- clean TiN(100) vs. a-SiO₂ with 4.1 OH/nm², initial uptake of MoCl5 after the inhibitor bis(dimethylamino)dimethylsilane (100 Pa; a full layer wherever it stays), precursor partial pressure 10 Pa: transition-state theory on optB88-vdW//r2SCAN+rVV10 (no better than guessing on published processes) (remark: r2SCAN+rVV10 missed its lab check on sticking probabilities; first steps on ideal surfaces, not a film's selectivity; one patch of a glass that a learned potential made; the slab has a lower form; this approach missed its lab check on selectivity) log₁₀ of the uptake selectivity ratio, TiN(100) over SiO₂, at 250 °C 6.6